First-principles data

Within r²SCAN+rVV10, Y2Sc4Ge3O2 (space group I4/mmm) is found to have an average DOS within approximately ±0.4 eV of the Fermi level of 0.484 states/eV per atom.
A neutral hafnium vacancy (site 2 of 2) in Hf3Rh2NiGa2Al (space group Cm) (27-atom simulation cell) was studied in DFT-r2SCAN, where its average DOS within approximately ±0.4 eV of the Fermi level equals 0.549 states/eV per atom.
Sodium incorporated on the calcium sublattice in CaY2ZrAs4 (calcium yttrium zirconium arsenide) (space group P2/m) (site fraction 1/4) was studied in DFT-PBEsol, where its average DOS within approximately ±0.4 eV of the Fermi level equals 0.260 states/eV per atom.
the La-Au-Zn-Al compound LaAu2ZnAl (space group F222) was studied in DFT-HSE06, where its average DOS within approximately ±0.4 eV of the Fermi level equals 0.536 states/eV per atom.
Within vdW-DF2, a neutral ruthenium-on-tungsten antisite defect in Ti-W-Ru compound Ti2WRu (space group P4/mmm) (32-atom simulation cell) is found to have an average DOS within approximately ±0.4 eV of the Fermi level of 0.786 states/eV per atom.
Within HISS, the La-Pd-Zn compound La4PdZn (space group P4/mcc) (remark: doubtful: it relaxed to a cell whose proportions differ from the given one's by over 8%) is found to have an average DOS within approximately ±0.4 eV of the Fermi level of 1.050 states/eV per atom.
A neutral Si interstitial in ScNi2Si (space group P63/mmc) (32-atom cell) was studied in BEEF-vdW, where its average DOS within approximately ±0.4 eV of the Fermi level equals 0.533 states/eV per atom.
the La-Pt-Al compound LaPt4Al3 (space group R-3m) was studied in DFT-HSE06, where its average DOS within approximately ±0.4 eV of the Fermi level equals 0.243 states/eV per atom.
Within SCAN+rVV10, the Ba-Zn-Al compound Ba2ZnAl7 (space group P-4m2) is found to have an average DOS within approximately ±0.4 eV of the Fermi level of 0.288 states/eV per atom.
Niobium incorporated on the titanium sublattice in Ti-Cr compound TiCr2 (space group Fd-3m) (site fraction 1/8) was studied in DFT-PBEsol, where its average DOS within approximately ±0.4 eV of the Fermi level equals 0.653 states/eV per atom.
Within AM05, a neutral gold-on-nickel antisite defect (next to 2 Au and 10 Ni) in Ni-Au compound Ni8Au (space group I4/mmm) (27-atom simulation cell) is found to have an average DOS within approximately ±0.4 eV of the Fermi level of 1.527 states/eV per atom, a spin polarisation in the vicinity of the Fermi level of -60.19 %, a net spin magnetic moment per cell of 12.58 Bohr magnetons and a maximum atom-resolved spin moment of 0.589 Bohr magnetons.
Within DFT-PBEsol, a neutral phosphorus-on-selenium antisite defect in Ti4C2PSe (space group P-6m2) (32-atom simulation cell) is found to have an average DOS within approximately ±0.4 eV of the Fermi level of 0.460 states/eV per atom.